crystal, system, theory, remark, result
"Si(100)-(2×1), with one F on each dimer atom", "etch step F2(g) → F (on a further Si) + F (on the site's neighbour Ge and the site's own Si), with the surface's Ge-Si (the named bond) parted (the first reaction of F2 near the Si-Ge back bond of (*Ge)(*Si)(*SiF)SiF; Ge in place of one of the site's Si neighbours), 1.18 nm² cell", RPBE//r²SCAN+rVV10, not checked against measurements, initial-state adsorption energy E_ad (negative for binding) 0.27 eV; relative energy of the product (separated reactants = 0) -4.95 eV
α-cristobalite SiO2(101) with a single-silanol surface concentration of 4.9 × 10¹⁴ cm⁻², "reaction O-SiHCl2* + H2O → O-SiCl2(OH)* + H2 (co-reactant's ligand exchange; following O-H* + SiHCl3 → O-SiHCl2* + HCl; the grafted Si is bonded to one O of the surface), 1.63 nm² supercell", r²SCAN+rVV10, not checked against measurements, "reactant E_ad (negative for exothermic adsorption) -0.72 eV; reaction energy from separated reactants to separated products -1.21 eV; energy of the separated products relative to the separated reactants for the best site identified -1.33 eV; net energy change for adsorption plus surface reaction, starting from separated reactants and excluding product desorption -1.27 eV; gaseous product desorption energy 0.06 eV"